DFT results

According to HSE06, MnNi4P3Y2 in P-4m2, #115 has a DOS within ~0.4 eV of EF of 0.357 states/eV per atom, a spin polarisation near the Fermi level of 0.67 % and a maximum site-projected spin moment of 4.014 Bohr magnetons.
At the PBEsol level, SiZn2 in Fm-3m, #225 shows a V/N of 16.4 Å³ per atom.